Within r²SCAN+rVV10, Sr2Ge2Sb (space group #127) is found to have a L* of 80, an a* (CIELAB colour) of -8, a b* (CIELAB color) of 8 and a C* of 11.
CaAu2Ge (space group Pnma) was studied in r2SCAN, where its L* equals 73, its a* (CIELAB colour) equals 0.00, its b* (CIELAB color) equals -8 and its C* equals 8.
Zr2Ru12P7 (space group #174) was studied in r2SCAN, where its L* equals 79, its a* (CIELAB colour) equals 0.00, its b* (CIELAB color) equals 1 and its C* equals 1.
Ca4LaSe5 (space group #139) was studied in r²SCAN+rVV10, where its L* equals 42, its a* (CIELAB colour) equals -1, its b* (CIELAB color) equals -8 and its C* equals 8.